Si$_{4}$O$_{5}$N$_{2}$/Si(001) stack, N atom (bonded to 1 H at 1.03 Å and 3 Si at 1.80 to 1.83 Å; bonded to the added H; 1.9 Å into the amorphous Si4O5N2 from the interface) at interstitial H (charge +1; 1.7 Å into the amorphous Si4O5N2 from the interface) in a stack by hybrid DFT (HSE06) (remark: one small model of the interface) -> N IAO charge (ground state) -0.96 e
Al$_{0.5}$Ga$_{0.5}$N grown pseudomorphically on GaN(0001), N atom (bonded to 1 Al at 1.90 Å and 3 Ga at 1.95 Å; 0.9 Å into the GaN from the interface at the N face (000-1) of GaN) in a stack by hybrid DFT (HSE06) (remark: one small model of the interface; the alloy is an ordered stand-in) -> N IAO charge (ground state) -0.91 e
a-Al$_{2}$O$_{3}$/a-InGaZnO$_{4}$ stack, added N atom (bonded to 1 Al at 1.78 Å, 1 Ga at 1.89 Å and 1 In at 2.12 Å; 0.1 Å into the amorphous InGaZnO4 from the interface) at an O vacancy with added N (charge -1; 0.1 Å into the amorphous InGaZnO4 from the interface) in a stack by hybrid DFT (HSE06) (remark: one small model of the interface; includes a wider rearrangement of the stack) -> N IAO charge (ground state) -1.05 e
Si$_{3}$N$_{4}$/Si(111) stack, N atom (bonded to 2 Si at 1.66 to 1.67 Å with an angle of 124°; 0.0 Å from the defect's centre; 0.8 Å into the amorphous Si3N4 from the interface) at an N dangling bond (backed by two Si) (charge 0; spin moment 1 μB; 0.8 Å into the amorphous Si3N4 from the interface) in a stack by hybrid DFT (HSE06) (remark: one small model of the interface; not converged with the cell's size) -> N IAO charge (ground state) -1.03 e
Si$_{3}$N$_{4}$ on polar Al$_{0.25}$Ga$_{0.75}$N surfaces, N atom (bonded to 3 Ga at 1.86 to 1.87 Å; 5.6 Å from the defect's centre; 0.8 Å into the Al0.25Ga0.75N from the interface at the N face (000-1) of Al0.25Ga0.75N) at an N vacancy (charge -1; 1.4 Å into the amorphous Si3N4 from the interface at the N face (000-1) of Al0.25Ga0.75N) in a stack by hybrid DFT (HSE06) (remark: one small model of the interface) -> N IAO charge (ground state) -0.92 e
HfO$_{2}$/nitrided SiO$_{2}$ bilayer on a (001)-oriented silicon substrate, N atom (bonded to 1 Si at 1.69 Å and 3 Hf at 2.05 to 2.65 Å; 0.4 Å into the amorphous SiO2 from the SiO2/HfO2 interface nearest the channel's lower face) in a stack by hybrid DFT (HSE06) (remark: one small model of the interface) -> N IAO charge (ground state) -1.03 e
SiO$_{2}$/GaN(1-100) stack, N atom (bonded to 1 Si at 1.79 Å and 3 Ga at 1.96 to 2.00 Å; 0.7 Å into the GaN from the interface) in a stack by hybrid DFT (HSE06) (remark: one small model of the interface) -> N IAO charge (ground state) -0.92 e
Si$_{3}$N$_{4}$ on polar GaN surfaces, N atom (bonded to 4 Si at 1.72 to 1.92 Å; 3.6 Å into the amorphous Si3N4 from the interface at the N face (000-1) of GaN) in a stack by hybrid DFT (HSE06) (remark: one small model of the interface) -> N IAO charge (ground state) -1.10 e